According to r²SCAN, HfIrCu (Cmcm) (biaxially strained by -0.8% in the (010) plane) has a maximum first-shell bond length around iridium of 3.101 Å and a strain component in the direction normal to (010) of 0.931 %.
According to PBEsol, In4N3As (P3m1) (ε_[0001] = -3.6%, uniaxial) has a wavenumber of the lowest-lying optical phonon at the Brillouin zone centre (negative if imaginary) of 28.93 1/cm.
According to HSE06, CaPb2MoO6 (C2/m) has a volume of 14.2 Å³ per atom.
According to r²SCAN, In6AlSb7 (R3m) has an E_form of -0.24 eV/atom.
According to HSE06, Ba4ZnCd3Sn4 (Imm2) has an E_form of -0.62 eV/atom.
According to LDA, AgAlSiO4 (I-4) has a me* of 0.43 mₑ.
Measurements on unstrained PdIn (B2, Pm-3m) find a band gap of 0 eV (a metal, no gap). According to HSE06, PdIn (Pm-3m) (biaxially strained by +2% in the (111) plane) has a calculated energy band gap of 0.00 eV.
At the r²SCAN level, Pb3Si4Ge7 (R3m) shows an E_form of 0.21 eV/atom.